1. decomposition of adsorbed Al(acac)Cl into adsorbed AlCl and adsorbed acetylacetonate on RuAl(110) with Al/Ru termination, acac: acetylacetonate: harmonic transition-state theory on RPBE//rev-vdW-DF2 (remark: DFT didn't follow the whole path) log10 of the forward rate constant in s⁻¹ (200 °C) 7.0, log10 of the forward rate constant in s⁻¹ (300 °C) 8.3, log10 of the forward rate constant in s⁻¹ (400 °C) 9.1, log10 of the backward rate constant in s⁻¹ (300 °C, per site at unit coverages) 10.8
2. alpha-alumina, substitutional vanadium on the Al site, charge +1, spin 1/2, about C1 symmetry, nucleus: O with 3 Al at 1.87 to 2.00 Å and 1 V at 2.00 Å, 2.0 Å from the atom with the most spin: HSE06 principal ¹⁷O hyperfine value (smallest in size) 2.19 MHz, principal ¹⁷O hyperfine value (middle in size) 3.68 MHz, principal ¹⁷O hyperfine value (largest in size) -6.70 MHz, core-polarization part of the isotropic ¹⁷O hyperfine coupling 0.77 MHz
3. GaN(0001) with 3.8 × 10¹⁴ HCl/cm² adsorbed on an initial termination of 75% Ga–OH and 25% Ga–H₂O, 1.05 nm² supercell: r2SCAN+rVV10 (remark: a rebuilt layer, which a real surface needn't reach; the polar slab has an unscreened field; the starting surface has a lower form) mean Bader charge (added Cl bonded to 1 Ga) -0.64 e
4. Ni2Si (space group Pnma), Mo migration by the vacancy mechanism, on Ni's site, paired with a vacancy of Ni, axes b < a < c: r2SCAN (remark: not checked against measurements) solute-vacancy binding energy (positive if they attract) 0.17 eV
5. ruthenium monosilicide (space group #221), vacancy-assisted Ti migration, at a Ru lattice site with a paired Ru vacancy, rich limits bounded by the pure elements or by spontaneously forming vacancies, no competing compounds included: PBEsol on r2SCAN geometries (remark: the same calculation in r2SCAN missed its lab check; an upper bound; sensitive to the numerical settings; diffusion in real samples may be far faster) activation energy of diffusion with equilibrium vacancies (Ru-rich) 5.03 eV, activation energy of diffusion with equilibrium vacancies (Si-rich) 4.11 eV
6. alpha-quartz silica, substitutional Hg on the Si site, charge +1, spin 3/2, about C1 symmetry, nucleus: O with 1 Si at 1.67 Å, with the most spin, mean of 2 alike: PBEsol on HSE06 geometries (remark: a lower, rearranged state exists; the ground state is unsure) isotropic ¹⁷O hyperfine coupling a -9.42 MHz, axial ¹⁷O hyperfine coupling b (A∥ = a + 2b) -26.1 MHz, quadrupole coupling eQVzz/h of ¹⁷O -8.22 MHz, net spin on the atom (in its Voronoi cell) 0.806 electrons
7. Ge(111), with one H on each top Ge atom, etch step (*Ge)3Ge(NH2) + H2O(g) → (*Ge)2Ge(NH2)(OH) + *GeH (H2O breaking the Ge-Ge back bond), 1.25 nm² cell: HSE06-D3(BJ)//r2SCAN+rVV10 (remark: its k-points omit Γ, so the gap may be too wide) calculated gap of the thin slab with its surface states (before the step) 1.82 eV, highest occupied level of the slab (before the step, relative to vacuum) -4.76 eV, lowest unoccupied level of the slab (before the step, relative to vacuum) -2.95 eV, calculated gap of the thin slab with its surface states (at the transition state) 1.75 eV, calculated gap of the thin slab with its surface states (with the products adsorbed) 1.88 eV
8. alpha-quartz GeO2 (space group P3121), Al on Ge's site next to a vacancy of O, charge 0, spin 1/2, about C1 symmetry, nucleus: Ge with 3 O at 1.76 to 1.78 Å, with the most spin: DD-PBE0 on HSE06 geometries quadrupole coupling eQVzz/h of ⁷³Ge -10.0 MHz, net spin on the atom (in its Voronoi cell) 0.632 electrons